{"compound": "Ga₆P₄SbAs", "space_group": "Pm", "system": "(001)-plane biaxial strain: -1.2%", "method": "GFN1-xTB (tight binding)", "elastic strain energy [meV/atom]": 3.025, "mean biaxial stress (tension positive) [GPa]": -1.740}
{"compound": "Au₃Pd", "space_group": "I4/mmm", "system": "uniaxial strain ∥ [001]: +1.5%, transverse dimensions constant", "method": "PET-OMat-S (machine-learned potential)", "elastic strain energy [meV/atom]": 1.905, "uniaxial tensile stress (negative in compression) [GPa]": 2.316}